DFT results

At the r2SCAN level, Ti substituting for Hf (next to 5 Hf, 4 Rh and 4 Zr) in Hf3ZrRh2 [P4mm] (1 in 12) shows a substitutional energy of 0.16 eV.
According to PET-OMat-S (machine-learned potential), Mg4Au3Ga [P4/mmm] has a single-crystal elastic constant C44 of 44.64 GPa, a Poisson's ratio ν_H in the Hill approximation of 0.336, a longitudinal wave velocity of the polycrystalline aggregate of 3.484 km s⁻¹, a transverse acoustic velocity v_T in polycrystalline form of 1.731 km s⁻¹ and an elastic Debye temperature θ_D of 219.9 K.
According to MACE-MPA-0 (machine-learned potential), a Mn-for-Ir substitution (MnIr) (site 2 of 2) in Zr2CrIr2CuAl2 [No. 115] (on 1 of 8 sublattice sites) has a substitutional energy of 1.44 eV.
According to HSE06, ScMo2Al4 [No. 139] has a DOS within ~0.4 eV of E_F of 0.356 states/eV per atom, a G_VRH of 97.52 GPa, a modulus of elasticity (Hill average) of 240.0 GPa, a single-crystal elastic constant C11 of 264.1 GPa, a single-crystal elastic constant C12 of 107.6 GPa and a single-crystal elastic constant C13 of 60.93 GPa.
At the HSE06 level, Ru5Rh [No. 12] (remark: doubtful: it includes the strain energy of another functional's geometry) shows a ΔH_f of 0.01 eV/atom.
At the r2SCAN level, the (110) surface of MnRhTe [No. 216] (10.7-Å-thick slab) shows a DOS within ~0.2 eV of E_F of 0.445 states/eV per atom, a spin polarization around the Fermi energy of 67.37 % and a largest atomic spin magnetic moment of 4.103 μ_B.
According to HSE06, the (110) surface of Rh2CoAl [Fm-3m] (4.2 Å film) has a DOS within ~0.2 eV of E_F of 0.296 states/eV per atom, a spin polarization around the Fermi energy of -35.74 % and a largest atomic spin magnetic moment of 2.477 μ_B.
At the HSE06 level, the (10-10) surface of Ca2MgAg3 [No. 164] (8.7-Å-thick slab) (remark: doubtful) shows a DOS within ~0.2 eV of E_F of 0.491 states/eV per atom.